First-principles data

Within ωB97M-V/SMD//B3LYP-D4 with no outer waters, the uncharged aqueous species [Cu(NO2)(H2O)3] (roughly tetrahedral, singlet, ligand bound by 1 N; ligand, in any protonation state: nitrite) is found to have a Wiberg bond index (WBI) for Cu–N(ligand) of 0.31, a lowest Cu–OH2 Wiberg bond index of 0.04 and a maximum Cu–OH₂ Wiberg bond index of 0.11.